Computed values

Calculations on a C atom (in CO; bonded to O, and to 3 Ru of the surface; one of 2 alike) of reacted Cr(CO)6 (split into C4CrO4 (on Ru) and 2 × CO (on Ru)) on pristine ruthenium (0001) substrate (adsorbate coverage of 0.99 per nm²) with r²SCAN+rVV10 (remark: other products may be lower) yield a bond length d(C-O) of 1.19 Å, a closest C–Ru contact distance to the surface of 2.05 Å, a longest C–Ru bond length to the surface of 2.19 Å and a Δz above the uppermost heavy atom of the adsorbate-free surface of 1.4 Å.